| Crystal | Symmetry | Case | Method | Eg (r²SCAN+G₀W₀+SOC) [eV] | Energy separation between spin-up and spin-down conduction band minima from single-shot GW on r2SCAN with SOC [eV] | E(lowest empty d) − E_CBM (G₀W₀/r²SCAN + SOC) [eV] |
|---|---|---|---|---|---|---|
| MgNiO2 | No. 123 | start: r²SCAN | spin-polarised G0W0 from r²SCAN (with r²SCAN+U's spin-orbit coupling added) | 4.10 | 0.00 | 0.00 |
| MnFe2S4 | No. 82 | start: r²SCAN | spin-polarised G0W0 from r²SCAN (with r²SCAN+U's spin-orbit coupling added) | 1.51 | 0.15 | 0.00 |